DFT results

With PET-OMat-S (machine-learned potential), we obtain for B2 LuIr (Pm-3m) (+1% biaxial strain in the (001) plane) an energy relative to the unstrained cell of 2.293 meV/atom and a mean in-plane stress, positive in tension of 2.074 GPa.
With MACE-MPA-0 (machine-learned potential), we obtain for monoclinic Ni3Cu5 (Cm) (+0.75% biaxial strain in the (001) plane) an energy relative to the unstrained cell of 0.774 meV/atom and a mean in-plane stress, positive in tension of 1.403 GPa.
With PBEsol, we obtain for monoclinic ZrGe2SiO8 (C2) (-3% biaxial strain in the (001) plane) an energy relative to the unstrained cell of 2.806 meV/atom and a mean in-plane stress, positive in tension of -0.568 GPa.
Calculations on monoclinic NaHS (P2_1/m) (+1.8% shear strain between [001] and [010]) with LDA yield an energy relative to the unstrained cell of 0.149 meV/atom and a shear stress of 0.170 GPa.
With PBE, we obtain for monoclinic SiGeO4 (P2_1) (-1.5% biaxial strain in the (001) plane) an energy relative to the unstrained cell of 1.095 meV/atom and a mean in-plane stress, positive in tension of -0.640 GPa.
With PBEsol, we obtain for Ag2S (Cmcm) (+3% uniaxial strain along [100]) an energy relative to the unstrained cell of 2.882 meV/atom and a uniaxial stress, positive in tension of 1.675 GPa.
With PET-MAD-S 1.6 (machine-learned potential), we obtain for hexagonal ScN (P6_3/mmc) (+2.25% shear strain between [0001] and [1-100]) an energy relative to the unstrained cell of 3.054 meV/atom and a shear stress of 3.191 GPa.
With PET-OMAD-S (machine-learned potential), we obtain for wurtzite SiGe (+2.4% uniaxial strain along [11-20]) an energy relative to the unstrained cell of 4.184 meV/atom and a uniaxial stress, positive in tension of 2.650 GPa.
Calculations on MnBi2Te4 (R-3m) (+3% uniaxial strain along [11-20]) with PET-OMat-S+D3(BJ) (machine-learned potential) (remark: not the ground state) yield an energy relative to the unstrained cell of 3.542 meV/atom and a uniaxial stress, positive in tension of 1.234 GPa.
With MACE-MPA-0 (machine-learned potential), we obtain for orthorhombic TaWMo (Fmm2) (+1.5% biaxial strain in the (001) plane) an energy relative to the unstrained cell of 10.03 meV/atom and a mean in-plane stress, positive in tension of 6.185 GPa.
Calculations on W6AlSiC4 (P-6m2) (+2% uniaxial strain along [1-100], other dimensions held) with MACE-MPA-0 (machine-learned potential) yield an energy relative to the unstrained cell of 5.048 meV/atom and a uniaxial stress, positive in tension of 6.476 GPa.
Calculations on hexagonal TlScS2 (P6_3/mmc) (+2% biaxial strain in the (0001) plane, other dimensions held) with PET-OMAD-S (machine-learned potential) yield an energy relative to the unstrained cell of 6.797 meV/atom and a mean in-plane stress, positive in tension of 2.345 GPa.